| crystal | symmetry | method | orientationally averaged ρλ figure of merit [10⁻¹⁶ Ω m²] |
|---|---|---|---|
| B2 AlRh | Pm$\bar{3}$m | PBEsol | 17.09 |